First-principles data

crystal  symmetry  system  method  shortest Cl-Cu distance [Å]  displacement of Cl off the lattice site [Å]
Cu (copper)  Fm-3m, no. 225  Ni-Cl pair (Ni on Cu's site and Cl on Cu's site), 2.24 Å pair in a 108-site cell, parent sites 2.53 Å apart, 4 host atoms common to both first shells  DFT (r2SCAN)  2.49  0.35